Within DFT-r2SCAN, Sr12YCu12Sc11Se36 (space group #12) is found to have a magnetization M of 0.00 μ_B/atom.
Within a search for surface states (r2SCAN), Ba3P6O6N8 (space group #147) (remark: may differ on a face or cut of like energy) is found to have a computed extension of empty surface states into the gap from the conduction band edge of 1.47 eV, a computed band gap narrowing due to occupied surface states of 0.00 eV and a computed total extent of surface states into the band gap of 1.47 eV.
Within r2SCAN+rVV10, CsMgI3 (space group #194) is found to have an E_f of -1.48 eV atom⁻¹.
Ta2W4Mo (space group #166) was studied in DFT-r2SCAN, where its density equals 17.29 g/cc, its E_hull (compound itself excluded from the hull) equals 0 meV/atom, its E_coh per atom equals 7.76 eV atom⁻¹ and its DOS(E_F) equals 0.37 per eV per atom.